crystal; space group; functional; mass-specific isochoric heat capacity at 298 K [J/g·K]
Sr2HfS4; Pbam; r2SCAN+rVV10; 0.336
Ba2InBiO; P21/m; r2SCAN+rVV10; 0.193
La4O4SeS2; Amm2, No. 38; r2SCAN; 0.318
LiLaS2; P21/c, No. 14; r2SCAN; 0.428
GaAlS3; Cmc21, No. 36; r2SCAN+rVV10; 0.562
Zn2SnS4; I-42m, No. 121; r2SCAN; 0.418
CrP3O9; P21/c, No. 14; r2SCAN+U; 0.680
TlBiTe2; R-3m, No. 166; r2SCAN+rVV10; 0.148
Ba2B2O5; P21/c, No. 14; r2SCAN; 0.404
In4GeS4; Pa-3, No. 205; r2SCAN; 0.315
Tb2TiO5; Pnma; r2SCAN; 0.346
Fe4O5; Cmcm, No. 63; r2SCAN+U; 0.596
LiHo3Ge2O8F2; C2/c; r2SCAN; 0.379
Sr3MnTi2O9; P-3m1, No. 164; r2SCAN+U; 0.531
NaBaSc(BO3)2; R-3, No. 148; r2SCAN; 0.580
ScVSbO6; C2/c; r2SCAN+U; 0.524
Ag2SnGeS4; Pmn21, No. 31; r2SCAN; 0.346
RaPH; R3m, No. 160; r2SCAN+rVV10; 0.229
In2SiTe; I-42d, No. 122; r2SCAN+rVV10; 0.243
GePN3; P21; r2SCAN; 0.504
CaPtTeO6; P312, No. 149; r2SCAN; 0.356
TbCuB5O10; Ibam, No. 72; r2SCAN; 0.551
CuAuSe2S2; P21/m; r2SCAN; 0.288
normal spinel Mg2TiO4; -; r2SCAN; 0.785
LaCu2O4; I41/a; r2SCAN; 0.421
Ba2CuSi2O7; P-421m, No. 113; r2SCAN; 0.430
BaCaAg2As2; P-3m1, No. 164; r2SCAN+rVV10; 0.267
Li4PbO4; Cmcm; r2SCAN; 0.556
LiB(OH)4; Pbca; r2SCAN; 1.32
ReBr3; R-3m, No. 166; r2SCAN+rVV10; 0.223
SrInAlTe4; P4/nbm, No. 125; r2SCAN+rVV10; 0.226
HgZnTe2; Cm, No. 8; r2SCAN+rVV10; 0.186